Computed values

Calculations on an O atom (bonded to 1 In, 1 Ga and 1 Zn; 3.01 Å from the defect) at an O vacancy (charge 0; the missing O was bonded to 1 In, 1 Ga and 1 Zn; nearest metals Ga at 1.5 Å, In at 1.9 Å, Zn at 2.2 Å, Ga at 3.3 Å and Ga at 3.4 Å) in amorphous InGaZnO4 of low density (4.75 g/cm³) with r2SCAN (remark: not checked against measurements; a learned potential made the glass; with the core hole its sign may differ) yield an initial-state ΔBE(O 1s) vs. the O mean in the defect-free film of -0.75 eV and a defect-induced initial-state shift in the O 1s binding energy of the same atom of -0.15 eV.